orthorhombic ordered Si₀.₅Ge₀.₂₅Sn₀.₂₅ (space group Ama2, no. 40); PET-OMAD-S (machine-learned potential); bulk elastic modulus 63 GPa
Pb8Te (space group I4/mmm), (001) surface, 10.0 Å film; HSE06; workfunction 3.8 eV